{"compound": "(110) AuAg₄ surface", "space_group": "I4/m", "system": "d_slab = 13.6 Å", "method": "DFT-r2SCAN", "mean NN distance [Å]": 2.842, "separation of the film's two opposite outermost atomic planes [Å]": 12.53, "smallest interatomic separation [Å]": 2.783}
{"compound": "Ga3BNAs3", "space_group": "Cm", "system": "(010) surface, 3.7 Å film", "method": "DFT-r2SCAN", "mean NN distance [Å]": 1.950, "separation of the film's two opposite outermost atomic planes [Å]": 2.982, "smallest interatomic separation [Å]": 1.421}
{"compound": "WIrCo2", "space_group": "Cmcm", "system": "(110) surface, 9.1 Å film", "method": "DFT-r2SCAN", "mean NN distance [Å]": 2.514, "separation of the film's two opposite outermost atomic planes [Å]": 7.584, "smallest interatomic separation [Å]": 2.474}
{"compound": "Sr4In2Ga", "system": "(10-11) film, about 14 Å thick (on the ordered crystal's own axes), with Ca for the outermost Sr", "method": "DFT-PBEsol", "mean NN distance [Å]": 3.277, "out-of-plane distance between the outermost atoms [Å]": 12.32, "distance from a substituted site to the nearest host atom in the film [Å]": 3.092}
{"compound": "(112̄0) LiCeCu₂P₂ surface", "space_group": "P3̄m1", "system": "d_slab = 5.9 Å", "method": "DFT-PBEsol", "mean NN distance [Å]": 2.419, "separation of the film's two opposite outermost atomic planes [Å]": 4.103, "smallest interatomic separation [Å]": 2.263}
{"compound": "(010) FrRbCu₂Te₂ surface", "space_group": "Cm", "system": "d_slab = 6.5 Å", "method": "DFT-r2SCAN", "mean NN distance [Å]": 2.774, "separation of the film's two opposite outermost atomic planes [Å]": 4.898, "smallest interatomic separation [Å]": 2.448}
{"compound": "Np2Ni2In", "space_group": "P4/mbm", "system": "(100) surface, 3.5 Å film", "method": "DFT-PBEsol", "remark": "not the ground state", "mean NN distance [Å]": 2.485, "separation of the film's two opposite outermost atomic planes [Å]": 2.596, "smallest interatomic separation [Å]": 2.361}